Computed values

the lead gallium fluoride Pb5Ga3F19 (I4cm) was studied in r2SCAN, where its mean atoms-in-molecules (AIM) basin volume for Pb equals 21.3 Å^3, its mean atoms-in-molecules (AIM) basin volume for Ga equals 6.5 Å^3 and its mean atoms-in-molecules (AIM) basin volume for F equals 13.9 Å^3.